Relaxed structures from a DFT study of an ordered alloy with C on 1 of 16 Si sites in Si (Fd-3m); neutral Si15C cell of symmetry F-43m, in shear on (111) along [11-2]

They can include metastable forms, forms that only their symmetry keeps from distorting, and reference structures, such as a clean host or a free molecule. Many lattices were held, and may come from another functional.

The crystal with its guest (Si15C), relaxed in r2SCAN with the lattice free:
{"group": "F-43m", "cell": {"a": 10.623}, "sites": [["C", "4c", 0.25, 0.25, 0.25], ["Si", "4d", 0.25, 0.25, 0.75], ["Si", "16e", 0.1245, 0.1245, 0.6245], ["Si", "16e", 0.1375, 0.1375, 0.1375], ["Si", "24f", 0, 0, 0.2494]]}
